Simulation summary

crystal & symmetry & system & theory & remark & result \\
\hline
gas-phase reaction Hf(GeH3)Cl3 → HfCl3 + GeH3 & - & - & r2SCAN-D4//PBE0-D3(BJ) & not checked against measurements & bond dissociation enthalpy (BDE) at 298 K 241.8 kJ/mol \\
wurtzite GaN with Gd replacing Ga at the 180° domain wall on (10-10) & - & zigzag inversion domain wall IDB*, defect charge 0, one defect in every 99 Å² of wall plane & LDA on r2SCAN+rVV10 geometries & not checked against measurements & binding energy between defect and domain wall, Eb > 0 for attraction 0.139 eV; absolute difference in defect energy between the two domains 0.000 eV \\
gaseous NiH2(CO)3 & - & - & ωB97X-D3(BJ) & a species has a lower, rearranged form & permanent dipole moment 0.00 D \\
α-quartz GeO2 & - & V_Ge center, defect charge of -4 & r2SCAN & - & Bader effective charge of an individual Ge atom at a distance of 3.6 Å from the defect center 2.49 e; average Bader charge of 2 O atoms 3.9 Å from the defect center -1.25 e; average Bader charge of 2 Ge atoms 4.3 Å from the defect center 2.49 e; average Bader charge of 2 O atoms 4.3 Å from the defect center -1.24 e; Bader effective charge of an individual O atom at a distance of 4.7 Å from the defect center -1.27 e; average Bader charge of 2 O atoms 4.8 Å from the defect center -1.27 e \\
monoclinic ordered Ga0.125Al0.875N & Cm & Sb_Al center, chemically ordered alloy, 4b site, 4 N neighbors, mean bond length 1.89 Å & HSE06 & a charge may not be stable & zero-phonon transition energy for hole capture by the q = +1 defect 3.12 eV; dFC (hole capture, initial charge state +1) 1.12 eV; average phonon energy for hole capture in charge state +1 73 meV; HR factor S, lower limit (h⁺ capture, charge state +1) 15.4; classical barrier ΔEb for non-radiative hole capture in the +1 charge state 0.89 eV; PL peak position for radiative hole capture by the +1 charge state 2.00 eV \\
gas-phase oxidative addition of Si2H6 to MoCl4 to form Mo(SiH3)2Cl4 & - & - & PW6B95-D3(BJ) on a saddle from the learned potential OrbMol-v2 & not checked against measurements; DFT didn't confirm this saddle & relative electronic energy of the singlet TS for step 2 of 2 (separated reactants taken as zero) 87.5 kJ/mol \\
Cu(111) surface with a 2,4-pentanedionate adlayer & - & 1.41 nm² cell, acac: acetylacetonate & optB88-vdW//rev-vdW-DF2 & not checked against measurements & ΔEf per adsorbate at θ = 0.7 nm⁻² (ref. CH4(g), H2O(g), H2(g)) 4.73 eV; ΔEf per adsorbate at θ = 1.4 nm⁻² (ref. CH4(g), H2O(g), H2(g)) 4.64 eV; ΔEf per adsorbate at θ = 2.1 nm⁻² (ref. CH4(g), H2O(g), H2(g)) 4.64 eV; ΔEf per adsorbate at θ = 2.8 nm⁻² (ref. CH4(g), H2O(g), H2(g)) 4.64 eV; ΔEf per adsorbate at θ = 3.5 nm⁻² (ref. CH4(g), H2O(g), H2(g)) 4.73 eV; ΔEf per adsorbate at θ = 4.3 nm⁻² (ref. CH4(g), H2O(g), H2(g)) 4.90 eV \\
clean Si(001)-2×1 at an in-plane strain of −3.0% & - & reaction As (adatom) + Si (top layer) → As (top layer) + Si (adatom) (an adatom's exchange into the top layer), cell cross-section 2.22 nm² parallel to the surface & rev-vdW-DF2//r2SCAN+rVV10 & not checked against measurements; a bare dimer is flat rather than buckled in some state & activation energy Ea 0.94 eV; activation energy of the reverse reaction 0.99 eV; energetic span δE, max(Ej − Ei) with state j after state i 0.94 eV \\
formation of adsorbed EtCp and SiH from adsorbed cyclo[C(CH2CH3)(SiH)CHCHCHCH] on nickel-terminated delta-Ni2Si(100) (axis convention b < a < c) & - & - & rev-vdW-DF2 & - & TS C···Si distance (bond cleavage) 2.67 angstrom; absolute value of the transition-state imaginary frequency, frozen slab 203 cm^-1; net charge on the adsorbate at the saddle point (Bader partitioning) 0.14 e; zero-point energy correction to the forward activation energy 0.00 eV \\
a-HfO2 with a surface OH coverage of 6.7 per nm² & - & reaction [C4H9O3P]H* + Hf(NMe2)4 → [C4H9O3P]Hf(NMe2)3* + HNMe2 (Hf(NMe2)4 = tetrakis(dimethylamido)hafnium) at a full inhibitor layer of butylphosphonic acid (bound by BuPO3H2 + OH* → PC4H10O3* + H2O; 3.3 per nm²), less one molecule per cell,, cell footprint 1.19 nm² & HSE06-D3(BJ)//r2SCAN+rVV10 & not checked against measurements; from a constrained structure, not a true saddle; one patch of a glass that a learned potential made; the top may be a constrained point on the way into the layer; the true top may be higher & ΔETS (vs. separated reactants) -0.53 eV; reaction barrier from the adsorbed state 0.57 eV \\
N on O's site in amorphous In-Ga-Zn oxide (In:Ga:Zn = 3:2:1) & - & at an O site originally bonded to Ga at 1.97 Å, In at 2.12 Å, In at 2.19 Å, In at 2.22 Å & DD-PBE0 & a learned potential made the glass; not checked against measurements, and a related check on crystals missed; a single hole may be bound too weakly; one site in one model & donor ionization energy (+1/0) 1.46 eV; trap depth Ec − Et (0/−1) 0.95 eV; trap level Et − Ev (+1/0) 1.78 eV; acceptor ionization energy (0/−1) 2.29 eV \\
an adatom of Ag on free-standing monolayer 2H-WSe2 & - & - & rev-vdW-DF2 & not checked against measurements & binding energy of the free neutral atom to the sheet (positive if bound) 0.59 eV \\
a-TiO2 with a surface OH coverage of 4.1 per nm² & - & reaction [C5H13O2Si]* + Ru(tmm)(CO)3 → [C5H13O2Si]Ru(tmm)(CO)2* + CO (Ru(tmm)(CO)3 = tricarbonyl(trimethylenemethane)ruthenium) at a full inhibitor layer of trimethoxy(propyl)silane (bound by Si(nPr)(OMe)3 + H* → SiC5H13O2* + CH4O; 2.0 per nm²), less one molecule per cell,, at a gas pressure of 10 Pa, in a 1.46 nm² simulation cell & transition-state theory on r2SCAN+rVV10 & not checked against measurements; one patch of a glass that a learned potential made; with estimated vibrations & log10 of the net rate per site in s⁻¹ at 150 °C, ignoring competing reactions -17.7; log10 of the net rate per site in s⁻¹ at 250 °C, ignoring competing reactions -14.5; log10 of the net rate per site in s⁻¹ at 350 °C, ignoring competing reactions -12.4 \\
diamond-cubic Ge & Fd-3m & V_Ge–V_Ge complex, at the measured lattice, charge -1, spin 1/2, about Cs symmetry, nucleus: Ge with 4 Ge at 2.45 to 2.50 Å, 2.5 Å from the atom with the most spin, mean of 2 alike, the lower in isotropic coupling's size of 2 such & HSE06 & this charge is never the stable one; may be spin-contaminated; the isotropic part lacks core polarization & ⁷³Ge hyperfine principal value A1 (ordered by increasing magnitude) -8.18 MHz; ⁷³Ge A-tensor principal component (second largest in magnitude) -8.99 MHz; principal component of A(⁷³Ge) with the largest absolute value -15.9 MHz \\
beta-Ga2O3 & - & H_i–N_O complex, charge state 0, at the O site coordinated by 3 Ga at 1.84–1.94 Å & r2SCAN & such values missed their lab check, which had only other elements & initial-state Ga 2p core-level shift (CLS) in binding energy vs. pristine bulk, mean over 2 atoms 2.0 Å from the defect centre -0.09 eV; initial-state Ga 2p core-level binding energy shift relative to the pristine crystal for an atom 2.1 Å from the defect center -0.04 eV; initial-state Ga 2p core-level shift (CLS) in binding energy vs. pristine bulk, mean over 2 atoms 2.9 Å from the defect centre 0.10 eV; initial-state Ga 2p core-level binding energy shift relative to the pristine crystal for an atom 3.0 Å from the defect center 0.13 eV \\
reaction cyclo[C(CH(CH3)2)CHCH2C(CH3)CHCH]* → cymene* + H* on Ru(10-15) & - & cymene: p-cymene & r2SCAN+rVV10//rev-vdW-DF2 & the same calculation in rev-vdW-DF2 missed its lab check & activation barrier relative to the adsorbed reactant 0.55 eV \\
4H-SiC & P63mc & Be_C center, C site with quasi-cubic stacking, spin magnetic moments of 2 μB in the +2 charge state and 3 μB in the +1 charge state, with the +2 state in a metastable atomic configuration & DD-r2SCAN & it has rearranged away from the named sites; one charge is never the lowest (negative U); one vibration describes it poorly; such values missed their lab check & electron–phonon coupling strength (Huang–Rhys factor) in charge state +2, from the geometry of charge state +1 19; effective vibrational energy ħΩ of the charge +2 state along the +2/+1 configuration coordinate 51 meV; electron–phonon coupling strength (Huang–Rhys factor) in charge state +1, from the geometry of charge state +2 15; effective vibrational energy ħΩ of the charge +1 state along the +2/+1 configuration coordinate 76 meV; emission FWHM at 0 K for electron capture in charge state +2 0.29 eV \\
Si36F8O68 model of FSG (SiOF) containing 7 atom % F & - & reaction Si-O + HF → Si-F + H-O of one molecule with one Si-O bond, one site chosen for a low TS energy: bond length 1.62 Å, Si under attack bound to 1 F and 3 O, departing O bound to 2 Si, ∠Si–O–Si = 122° & r2SCAN+rVV10 & barely checked against measurements; the glass is a bond-switching model; probably about 0.2 eV too low, to judge by coupled cluster on molecules; the attacked bond doesn't fully break & ETS (vs. free gas + empty glass) 0.57 eV; energy barrier relative to the most stable pre-reaction complex at the bond 1.01 eV \\
gas-phase reaction BiCl2(NHtBu) → BiCl2 + NHtBu & - & - & ωB97M(2)//PBE0-D3(BJ) & not checked against measurements & bond dissociation enthalpy (BDE) at 298 K 227.5 kJ/mol \\
the reaction Co(iPr-dad)* → Co* + iPr-dad* on Si-terminated CoSi2(111) & - & iPr-dad: 1,4-diisopropyl-1,4-diazabutadiene & r2SCAN+rVV10//rev-vdW-DF2 & this method puts whole depositions too far uphill & reaction energy at infinite separation of the adsorbed species -0.29 eV \\
substitutional Ag at the Si site 3.0 Å below the Co/Si-terminated CoSi(100) surface & - & - & rev-vdW-DF2 & - & z(Ag) − z(top atoms of clean surface) -2.90 angstrom; distance of Ag from the ideal lattice position 0.09 angstrom; nearest Ag–Co separation 2.48 angstrom; nearest Ag–Si separation 2.66 angstrom; atoms-in-molecules (AIM) charge of silver -0.23 e; maximum atomic displacement d_max in the host 0.33 angstrom \\
Cu substituting for Al at the coincidence interface of NiAl(110) with O-terminated α-quartz SiO2(0001) & - & one solute atom per 1.74 nm², matched at 15:8 surface cells, rotated by 30°, SiO2 strained by 2.9% and 0.8% & PBEsol & the same calculation in r2SCAN missed its lab check; an idealized interface, with no sites tried inside the SiO2; the partner has distorted; the conductor would break within itself first; the fracture surfaces are metastable; the bare oxygen-rich face may have a lower form & Rice-Wang change in work of separation per solute atom, solute on the NiAl fracture surface (negative if embrittling) -0.65 eV \\
Si dangling bond (backed by three Si) with added H near the interface of HfO2/SiO2 on Si(001) (model 2) & - & 0.8 Å into the silicon from its upper (001) interface with SiO2 (interface 1) & r2SCAN & one site in one model; a lower structure may be missing; the same calculation in HSE06 missed its lab check & defect passivation energy with chemical potentials set by H2 molecules (Fermi energy at Si midgap, negative if exothermic) -1.13 eV \\
isolated Pt atom on suspended single-layer h-BN with a V_B defect whose 3 nearest-neighbour atoms are replaced by O & - & transition-state structure for through-plane migration across the sheet & r2SCAN+rVV10 & - & energy cost of deforming the sheet 5.25 eV \\